GGA-PBEsol run on Ca3Au2Ga7 in C2/m, Sc substituting for Ca (16-fold site), 1 in 9 finished: substitution energy E_sub = -0.05 eV
MACE-MPA-0+D3(BJ) (machine-learned potential) run on Pd2TlSe3 (palladium thallium selenide) in P-3m1, germanium atom occupying a thallium lattice site, site fraction 1/6 finished: substitution energy E_sub = 0.74 eV
GGA-PBEsol run on Pd2AuIn intermetallic in P4/mmm, zinc atom occupying a gold lattice site, site fraction 1/8 finished: substitution energy E_sub = -0.30 eV
r²SCAN run on 3R-MoS2, bismuth atom occupying a molybdenum lattice site, site fraction 1/12 (remark: doubtful: it includes the strain energy of another functional's geometry) finished: substitution energy E_sub = 5.95 eV
LDA run on MgCd2Se3 (magnesium cadmium selenide) in P1, nitrogen atom occupying a selenium lattice site (site 1 of 6), site fraction 1/12 (remark: doubtful: it includes the strain energy of another functional's geometry) finished: substitution energy E_sub = 2.20 eV
AM05 run on CoPdP in P4/nmm, Ni substituting for Co, 1 in 8 (remark: doubtful: it includes the strain energy of another functional's geometry) finished: substitution energy E_sub = 0.44 eV
MACE-MPA-0 (machine-learned potential) run on GaAl4BP6 in P1, cadmium atom occupying an aluminum lattice site (site 2 of 4), site fraction 1/8 finished: substitution energy E_sub = 1.29 eV
SOGGA run on CaTi2O4 (calcium titanium oxide) in Cmcm, phosphorus atom occupying an oxygen lattice site (next to 2 Ca and 3 Ti), site fraction 1/24 (remark: doubtful: it includes the strain energy of another functional's geometry) finished: substitution energy E_sub = 6.51 eV
PET-OMAD-S (machine-learned potential) run on Ta2Si (tantalum silicide) in I4/mcm, ruthenium atom occupying a tantalum lattice site, site fraction 1/16 finished: substitution energy E_sub = 0.41 eV
HSE06 run on YWN3 (yttrium tungsten nitride) in Pm, silicon atom occupying a nitrogen lattice site (site 2 of 3), site fraction 1/21 (remark: doubtful: it includes the strain energy of another functional's geometry) finished: substitution energy E_sub = 3.05 eV
HSE06 run on 2H-YCuO2 in P63/mmc, V substituting for Cu, 1 in 8 (remark: doubtful: it includes the strain energy of another functional's geometry) finished: substitution energy E_sub = -0.39 eV
rev-vdW-DF2 run on Ti2C (titanium carbide) in I41/amd, sodium atom occupying a titanium lattice site, site fraction 1/16 (remark: doubtful: it includes the strain energy of another functional's geometry) finished: substitution energy E_sub = 3.95 eV
MACE-MPA-0 (machine-learned potential) run on Sr2Pd3AuGa4 intermetallic in P-4m2, cadmium atom occupying a gallium lattice site (site 1 of 3), site fraction 1/16 finished: substitution energy E_sub = 0.48 eV
r²SCAN run on ordered Mg0.375Zn0.625Se0.5Te0.5 in Pm, cadmium atom occupying a zinc lattice site (site 1 of 5), site fraction 1/10 finished: substitution energy E_sub = 0.08 eV
LDA run on hcp Mg in P63/mmc, lead on a lattice site, site fraction 1/36 (remark: doubtful: it includes the strain energy of another functional's geometry) finished: substitution energy E_sub = -0.47 eV
r²SCAN run on chalcopyrite CdSnP2 in I-42d, Na substituting for Cd, 1 in 10 finished: substitution energy E_sub = 0.92 eV
vdW-DF3-opt2 run on LaPd6Bi intermetallic in P4/mmm, gold atom occupying a palladium lattice site (next to 4 La and 8 Pd), site fraction 1/24 (remark: doubtful: it includes the strain energy of another functional's geometry) finished: substitution energy E_sub = 0.18 eV
GGA-PBEsol run on ScRuGa3 intermetallic in Pm-3m, tin atom occupying a gallium lattice site (14-fold site), site fraction 1/18 finished: substitution energy E_sub = -0.13 eV
MS1 run on Ti5Ta3C4 (titanium tantalum carbide) in Cm, nitrogen atom occupying a carbon lattice site (next to 2 Ta and 4 Ti), site fraction 1/8 (remark: doubtful: it includes the strain energy of another functional's geometry) finished: substitution energy E_sub = -1.43 eV
HSE06+D3(BJ) run on TiMo3Se7Te in P1, sulfur atom occupying a selenium lattice site (site 3 of 7), site fraction 1/14 finished: substitution energy E_sub = -0.39 eV
optPBE-vdW run on ordered Sn0.4Ge0.6 in C2/m, phosphorus atom occupying a germanium lattice site (site 2 of 3), site fraction 1/18 (remark: doubtful: it includes the strain energy of another functional's geometry) finished: substitution energy E_sub = 0.45 eV
PET-OMAD-S (machine-learned potential) run on Cu3SbSe4 in Pmn21, tellurium atom occupying a selenium lattice site (site 1 of 3), site fraction 1/16 finished: substitution energy E_sub = 0.38 eV
HSE06 run on RbTe in Pbam, Sr substituting for Rb, 1 in 16 finished: substitution energy E_sub = -0.07 eV
PET-OMAD-S (machine-learned potential) run on Pd2BiTe3 (palladium bismuth telluride) in P-3m1, molybdenum atom occupying a bismuth lattice site, site fraction 1/6 finished: substitution energy E_sub = 2.56 eV
vdW-DF3-opt2 run on PdAuAgIn intermetallic in I-4m2, platinum atom occupying a palladium lattice site, site fraction 1/8 (remark: doubtful: it includes the strain energy of another functional's geometry) finished: substitution energy E_sub = 0.26 eV
N12 run on Ba3NiO4 in R-3c, Lu substituting for Ba, 1 in 12 (remark: doubtful: it includes the strain energy of another functional's geometry) finished: substitution energy E_sub = -1.14 eV
PET-MAD-S 1.6 (machine-learned potential) run on Pb5HgTe6 in C2/m, Se substituting for Te (site 1 of 2), 1 in 24 finished: substitution energy E_sub = -0.20 eV
vdW-DF3-opt2 run on La2Cu2O5 in Pbam, Y substituting for La, 1 in 8 (remark: doubtful: it includes the strain energy of another functional's geometry) finished: substitution energy E_sub = 0.13 eV
SCAN run on Cr3Ge (chromium germanide) in Pm-3n, gallium atom occupying a chromium lattice site, site fraction 1/24 (remark: doubtful: it includes the strain energy of another functional's geometry) finished: substitution energy E_sub = 1.48 eV
GGA-PBEsol run on Ga6P5As in P-4m2, S substituting for P (site 3 of 3), 1 in 20 finished: substitution energy E_sub = 0.49 eV
r²SCAN run on NbRh2Cu intermetallic in P4/mmm, nickel atom occupying a copper lattice site, site fraction 1/8 finished: substitution energy E_sub = -0.28 eV
SOGGA11 run on In6NP4As in R3, S substituting for P (site 2 of 2), 1 in 8 (remark: doubtful: it includes the strain energy of another functional's geometry) finished: substitution energy E_sub = 0.06 eV